First-principles data

orthorhombic Sm(SeO$_{3}$)Cl in Pnma, No. 62, Hf$_{Sm}$ | r2SCAN with HSE06 band edges (remark: further charges may be stable; 4f levels left out) | transition level above valence band (+1/-1) 3.90 eV | transition level below conduction band (+1/-1) 2.14 eV
tetragonal Zn$_{2}$SnSe$_{4}$ in I-4, No. 82, Sn$_{Zn}$, site 2c at 0 0.5 0.25 | HSE06 (remark: further charges may be stable) | transition level above valence band (+2/+1) 1.21 eV | transition level below conduction band (+2/+1) 0.56 eV | transition level above valence band (+1/0) 1.30 eV | transition level below conduction band (+1/0) 0.47 eV